Computed values

At the DFT (r2SCAN) level, W7Cr6 (R-3m) (remark: metallic, and in good metals electrons carry most of the heat) shows a K/μ of 3.38, a compressional wave velocity of 5.36 km/s, a shear sound velocity of 2.47 km/s, an average sound velocity of 2.78 km/s, a Debye temperature of 344 K and a minimum phonon thermal conductivity of 0.99 W/mK.